First-principles data

Compound, Symmetry, Method, Energy relative to the P63/m structure [meV/atom]
willemite-II Si₃N₄, "I4̄3d, cubic", GGA-PBEsol, 84.06